DFT results

InGaZnO₄ (amorphous, bare surface), surface Zn atom (bonded to 3 O, and to Cl of the adsorbate; 1.7 Å below the adsorbate-free surface's top heavy atom) beside intact adsorbed GaCl3, coverage 0.86 per nm² / r2SCAN+rVV10 (remark: one small patch, and a learned potential made the glass; partly dissociated, with a bond stretched by over 18%) / d_min(Zn–O) 1.91 Å / largest bonded Zn–O distance 2.04 Å / bond length between surface Zn and adsorbate Cl 2.23 Å